Simulation summary

[DFT-HSE06] ordered Hf0.5Zr0.5O2 (Pc, #7), N-on-O substitution complexed with a Sr-on-Hf substitution (N_O–Sr_Hf), polar orthorhombic phase, Hf and Zr in alternate (001) planes, charge +2, spin 1/2, on the O site with 2 Hf and 1 Zr at a mean 2.11 Å, about C1 symmetry, nucleus: Zr with 6 O at 1.99 to 2.48 Å and 1 N at 2.23 Å, 2.23 Å from the atom with the most spin: f-orbital spin population in the atom's PAW sphere = 0.001 electrons